{"compound": "HgZnCd4S6", "space_group": "Cm", "method": "rSCAN", "remark": "doubtful: it includes the strain energy of another functional's geometry", "ΔE_mix vs. Imm2 Cd2HgS3 and Imm2 Cd2ZnS3 [meV atom⁻¹]": 2.11}